{"compound": "hydrolysis of the Si–Ge bond in the SiGe cluster model SiH2(GeH3)-GeH3 by H2O in aqueous solution", "system": "+4 explicit H2O, pure H2O, direct, no adduct", "method": "r2SCAN-D4/SMD//B3LYP-D4", "remark": "this method missed its lab check; the change with temperature is unreliable; ωB97M-V's barriers for Ge and SiGe are far above those from measured etch rates", "log10(k_Eyring/s⁻¹) per bond at 80 °C in pure water": -5.8, "log10(k_Eyring/s⁻¹) per bond at 160 °C in pure water": -4.1}
{"compound": "non-crystalline In–Ga–Zn oxide with [In]:[Ga]:[Zn] = 10:1:1", "system": "In atom (bonded to 6 O; 3.88 Å from the defect) at an O vacancy (charge 0; the missing O was bonded to 4 In; nearest metals In at 1.7 Å, In at 2.0 Å, In at 2.5 Å, In at 2.9 Å and Zn at 3.7 Å)", "method": "r2SCAN meta-GGA", "remark": "such values missed their lab check, which had only other elements; a learned potential made the glass", "¹¹⁵In quadrupole coupling C_Q (eQV_zz/h) [MHz]": -230, "electric field gradient asymmetry parameter": 0.74}
{"compound": "monoclinic zirconia", "space_group": "P21/c, no. 14", "system": "substitutional Al on the Zr site paired with an interstitial H atom, charge -1, spin 1/2, about C1 symmetry, nucleus: Zr with 7 O at 2.08 to 2.25 Å, 3.31 Å from the atom with the most spin", "method": "PBEsol on HSE06 geometries", "remark": "not checked against measurements; this charge is never the stable one", "⁹¹Zr nuclear quadrupole coupling constant (NQCC) [MHz]": -17.5}
{"compound": "bimolecular gas-phase abstraction step OH + W(CH3)6 → H2O + W(CH2)(CH3)5", "method": "transition-state theory with Eckart tunneling on ωB97M-V//ωB97X-D3(BJ)", "remark": "not checked against measurements; overstated, as the saddle lies below the reactants", "decadic logarithm of the fraction of reactive collisions in the infinite-pressure limit at 100 °C": -2.8, "decadic logarithm of the fraction of reactive collisions in the infinite-pressure limit at 200 °C": -3.0, "decadic logarithm of the fraction of reactive collisions in the infinite-pressure limit at 300 °C": -3.0, "decadic logarithm of the fraction of reactive collisions in the infinite-pressure limit at 400 °C": -3.1}
{"compound": "thermal ALD of Mo3Si on Si-terminated Mo3Si(110) from MoCl5, then SiH4, then H2", "system": "doses: 10 Pa for 2 s then 100 Pa for 10 s then 100 Pa for 10 s, with 5 s purges", "method": "a mean-field microkinetic model on RPBE//rev-vdW-DF2 (worse than guessing on published processes)", "remark": "this model missed its lab check; some by-products' volatility is assumed; no growth of Mo3Si; that may be false, as this functional puts deposition too far uphill; the amount may depend on the film's assumed reach; not yet steady", "net growth per cycle (GPC) of Si at 100 °C [atoms/nm²]": -0.0053}
{"compound": "non-crystalline In–Ga–Zn oxide with [In]:[Ga]:[Zn] = 2:3:1", "system": "O atom (bonded to 1 In, 2 Ga and 1 Zn; to 1 In and 2 Ga without the defect; 3.55 Å from the defect) at an O vacancy holding one H (charge +1; as H on metal; the missing O was bonded to 2 Ga and 1 Zn; nearest metals Ga at 1.7 Å, Zn at 2.2 Å, Ga at 2.2 Å, Zn at 2.8 Å and Ga at 3.2 Å)", "method": "r2SCAN meta-GGA", "remark": "such values missed their lab check; a learned potential made the glass; includes a lasting rearrangement of the glass", "¹⁷O quadrupole coupling constant (C_Q) [MHz]": 3.42, "electric field gradient asymmetry parameter": 0.70}
{"compound": "m-hafnium oxide", "system": "substitutional Sr on the Hf site paired with an interstitial F atom, charge -3, atom: O with 3 Hf at 1.97 to 2.85 Å, 1 O at 2.39 Å, 1 F at 2.41 Å and 1 Sr at 2.41 Å, 2.4 Å from the defect", "method": "PBEsol ΔSCF on r2SCAN geometries", "remark": "such values missed their lab check", "oxygen 1s core-electron binding energy minus its value at the same site in the defect-free lattice [eV]": -1.43, "O 1s BE shift referenced to the mean over O sites in the pristine host [eV]": -1.67}
{"compound": "quartz (silica)", "space_group": "P3221, no. 154", "system": "substitutional Mg on the Si site paired with substitutional P on the Si site, net magnetization 1 μB (q = +2), 0 μB (q = +1)", "method": "HISS", "remark": "it has rearranged away from the named sites", "mass-weighted displacement ΔQ between charge states +2 and +1 [amu^½ Å]": 3.40, "ΔR_max between charge states +2 and +1 [Å]": 0.45}